Computed values

- RhSn2, (101)-cut slab, thickness t ≈ 11 Å: DFT (r2SCAN) electronic DOS in a window of about ±0.2 eV centered on the Fermi energy 0.540 states/eV per atom
- La3Mn4Sn4 (space group Immm, No. 71): hybrid DFT (HSE06) (remark: not the ground state; doubtful: it includes the strain energy of another functional's geometry) formation energy from the elements -0.6 eV atom⁻¹
- Ta4Nb2C3 (space group P31m, No. 157): DFT (r2SCAN) electronic DOS in a window of about ±0.4 eV centered on the Fermi energy 0.268 states/eV per atom
- Y2ZnIn (space group P4/mmm, No. 123): PET-MAD-S 1.6 (machine-learned potential) elastic constant C44 41.06 GPa, Poisson's ratio (Voigt–Reuss–Hill average) 0.288, longitudinal wave velocity of the polycrystalline aggregate 3.977 km/s, transverse sound velocity vt of the polycrystalline aggregate 2.171 km/s, Debye temperature from elastic wave velocities 247.9 K
- Cu7PtAu (space group Imm2, No. 44): BEEF-vdW (remark: doubtful: it includes the strain energy of another functional's geometry) formation energy from the elements 0.0 eV atom⁻¹
- RhZnSn (space group F-43m, No. 216), point defect Rh_Zn^{×}, 24 atoms per supercell, pure elements as reference: r2SCAN+SOC energy of formation 0.6 eV
- RbCO2 (space group Pbam), (010) surface, 16.9 Å film: hybrid DFT (HSE06) (remark: doubtful: it includes the strain energy of another functional's geometry) surface energy σ 1.6 J/m2
- ScTi2Ga4 (space group I4/mmm, No. 139), point defect V_Ga^{×}, 28-atom host supercell: MS-PBEl electronic DOS in a window of about ±0.4 eV centered on the Fermi energy 0.799 states/eV per atom
- TiNbMoCo(100) surface (space group Imm2, No. 44), d_slab = 9.6 Å: DFT (PBEsol) work function 4.1 eV
- GeBi2Te4 (space group R-3m, No. 166), point defect Na_Ge, substituted fraction x = 1/4: DFT (r2SCAN) (remark: doubtful: it includes the strain energy of another functional's geometry) energy of substitution -1.4 eV
- VCr2(001) surface (space group I4/mmm, No. 139), d_slab = 12.9 Å: PET-OMat-S (machine-learned potential) surface energy σ 3.5 J/m2
- Pd12AuIn3 (space group P4/mmm, No. 123), point defect V_In^{×} (site 1 of 2), 32-atom host supercell: BEEF-vdW electronic DOS in a window of about ±0.4 eV centered on the Fermi energy 0.899 states/eV per atom
- Ti3W4 (space group R-3m), (0001) surface, 19.0 Å film: EAM (force field) surface energy σ 3.5 J/m2
- Ce2S3, (001)-cut slab, around 8 angstroms thick, outermost sulfur swapped out for oxygen: DFT (PBEsol) ⟨dNN⟩ 2.497 Å, distance between the outermost atomic planes 5.839 Å, nearest-neighbor distance between a substituted site and the rest of the film 2.275 Å
- Ca2Rh4InSb3 (space group C222, No. 21): DFT (PBEsol) electronic DOS in a window of about ±0.4 eV centered on the Fermi energy 0.575 states/eV per atom
- hexagonal close-packed Sn(10-10) surface, d_slab = 11.7 Å: DFT (r2SCAN) (remark: doubtful: it includes the strain energy of another functional's geometry) surface energy σ 0.3 J/m2; vs experiment: Sn (I41/amd): mean surface energy 0.685 J/m² (solid-vapour, at the melting point)
- MnFe3 (space group P63/mmc, No. 194): SevenNet-0 (machine-learned potential) G_VRH 76.89 GPa, modulus of elasticity (Hill average) 192.7 GPa, elastic constant C11 250.1 GPa, elastic constant C12 144.4 GPa, elastic constant C13 13.54 GPa, elastic constant C33 329.6 GPa
- Mo2SeTe3 (space group Pm, No. 6), freestanding sheet, 3 ML: HSE06+D3(BJ) (remark: doubtful) work function 4.5 eV
- Ti2MoSb(110) surface (space group P4/mmm, No. 123), d_slab = 4.8 Å: r2SCAN+SOC electronic DOS in a window of about ±0.2 eV centered on the Fermi energy 1.094 states/eV per atom
- Sb4S3SeTe2 (space group Cm, No. 8), point defect Sn_Sb (next to 6 Te), substituted fraction x = 1/12: r2SCAN+D3(BJ) energy of substitution -0.2 eV
- CaAgCuSi2 (space group I-4m2), (100) surface, 8.2 Å film: hybrid DFT (HSE06) (remark: doubtful) work function 3.9 eV
- LiSrBi(100) surface (space group Pnma, No. 62), d_slab = 16.2 Å: PET-OMat-S (machine-learned potential) (remark: doubtful: the cells may differ in a second way, such as a distortion that only some of them made, so their differences needn't come from the stated change) surface energy σ 0.7 J/m2
- B2 RuAl, point defect Be_Al, 6.25% Be substitution: DFT (r2SCAN) electronic DOS in a window of about ±0.4 eV centered on the Fermi energy 0.744 states/eV per atom
- MgRh4Zn3(11-20) surface (space group R-3m, No. 166), d_slab = 8.5 Å: hybrid DFT (HSE06) work function 4.6 eV
- Au5Al(10-10) surface (space group P-62m, No. 189), d_slab = 17.2 Å: hybrid DFT (HSE06) electronic DOS in a window of about ±0.2 eV centered on the Fermi energy 0.286 states/eV per atom
- Cd4HgSe2Te3 (space group R3m), (010) surface, 6.7 Å film: DFT (PBEsol) computed direct band gap 1.291 eV
- BaSrRhO3 (space group C2/m, No. 12), point defect N_O (site 2 of 3), substituted fraction x = 1/18: WC electronic DOS in a window of about ±0.4 eV centered on the Fermi energy 0.541 states/eV per atom
- Al7PAs6 (space group Cm, No. 8), point defect Ge_As (site 6 of 6), substituted fraction x = 1/18: hybrid DFT (HSE06) energy of substitution 2.5 eV
- HfZrO4 (space group I41/amd, No. 141), point defect V_Zr^{×}, 24 atoms per supercell, pure elements as reference: LAK (remark: doubtful: it includes the strain energy of another functional's geometry) energy of formation 17.1 eV
- ScAgTe2 (space group P-421m, No. 113): HISS+SOC computed Eg 1.2 eV
- AgZn4 (space group Immm): DFT (PBEsol) volume 15 Å3/atom
- Zr5Se4 (space group I4/m), (001) surface, 3.6 Å film: DFT (PBEsol) electron affinity 3.5 eV